Computed values

ZrTi3B4 (space group Pmm2) by DFT (PBEsol) => bulk resistivity at room temperature 27.4 μΩ·cm
Zr3B4 (space group Immm), on the lattice of Ti3B4 by DFT (r2SCAN) => bulk resistivity at room temperature 11.0 μΩ·cm
Ba-Mg-Ag-Ga compound BaMgAg2Ga (space group Imm2) by DFT (PBEsol) => bulk resistivity at room temperature 35.2 μΩ·cm
Ca-Mg-Pd-Ga compound CaMgPd2Ga2 (space group P-3m1) by DFT (r2SCAN) => bulk resistivity at room temperature 14.4 μΩ·cm